Crystal  Space group  System  Functional  Remark  Result
ordered Sc2Sn0.5Ge0.5S  P2/m, monoclinic  -  PBEsol  -  lattice constant a 6.081 Å; unit cell dimension b 3.715 Å; c 7.224 Å; density 4.666 g cm⁻³; mean distance to the closest neighbouring atom 2.604 Å; average distance from Sn to its 6 nearest neighbors 2.885 Å
MoBr2Cl2  C2/m, monoclinic  -  vdW-DF  -  formation energy per atom -1.05 eV per atom
PdGaAl  I4mm, tetragonal  (100) surface plane, 5.0 Å thick  HISS  doubtful: it includes the strain energy of another functional's geometry  surface energy σ 1.30 J/m2
ordered In0.5Ga0.5F3  R-3, rhombohedral  (11-20) surface plane, 10.3 Å thick  GAM  -  ionisation energy 9.60 eV
ordered HfS0.5Se1.5  -  neutral Se vacancy (site 2 of 3) in a sheet, 36 atoms per supercell  r2SCAN  doubtful  total spin moment per cell 0.490 Bohr magnetons; highest spin moment of any atom 0.096 Bohr magnetons
L21-TiNi2Al  -  -  PBEsol  -  optical reflectance for 589 nm light 48.55 %; n(589 nm) 3.844; extinction coefficient κ (λ = 589 nm) 2.534; n(193 nm) 1.512; extinction coefficient κ (λ = 193 nm) 1.819
LaNiGe3  I4mm, tetragonal  (100) surface plane, 6.6 Å thick  HSE06  -  density of states within about 0.2 eV of the Fermi energy 0.369 states/eV per atom
MgSnO2  Pmm2, orthorhombic  -  HSE06  -  calculated widest DOS gap near the Fermi level E_F 1.811 eV; calculated gap between the highest occupied and lowest unoccupied levels 1.811 eV
ordered Zr0.5Ti0.5Se1.5Te0.5  P3m1, trigonal  -  LDA  doubtful  density of states within about 0.4 eV of the Fermi energy 0.323 states/eV per atom
Si8C7Ge  F-43m  neutral C interstitial, 64-atom cell, from the pure elements  LDA  doubtful: it includes the strain energy of another functional's geometry  formation enthalpy 4.25 eV
IrZnGa4  I4/mcm  neutral Ga-on-Ir antisite, 24-atom cell  LDA  -  density of states within about 0.4 eV of the Fermi energy 0.370 states/eV per atom
MnFe3PtPd  Pmm2, orthorhombic  (110) surface plane, 6.4 Å thick  vdW-DF  -  net magnetic moment μ 2.23 μB per atom